Formula  Space group  System  Functional  Remark  Energy per atom referenced to the P-6m2 structure [meV atom⁻¹]
CoCu  Pm-3m  -  AM05  doubtful: it includes the strain energy of another functional's geometry  111.1
PtAu  No. 221  -  PET-MAD-S 1.6 (machine-learned potential)  -  58.05
6H-SiC  -  initialized in form 2 of P63mc  PET-MAD-S 1.6 (machine-learned potential)  doubtful: it includes the strain energy of another functional's geometry  -518.7
ZrTiN2  No. 123  -  WC  doubtful: it includes the strain energy of another functional's geometry  -50.12
TiTa  No. 65  -  PW91  doubtful: it includes the strain energy of another functional's geometry  -87.12
InTe  Fm-3m  -  LDA  doubtful: it includes the strain energy of another functional's geometry  -24.62
CdHgTe2  R3m  -  PET-MAD-S 1.6 (machine-learned potential)  -  -143.7
beta-GaSe  No. 194  initial space group P63/mmc  PBE+D3(BJ)  -  0.70
TiCo  No. 166  -  LDA  doubtful: it includes the strain energy of another functional's geometry  -51.25
wurtzite-derived BeSiN2  -  -  PET-OMat-S (machine-learned potential)  -  -1114
BN  No. 216  -  PET-MAD-S 1.6 (machine-learned potential)  doubtful: it includes the strain energy of another functional's geometry  47.30
NbS  F-43m  -  rSCAN  doubtful: it includes the strain energy of another functional's geometry  645.6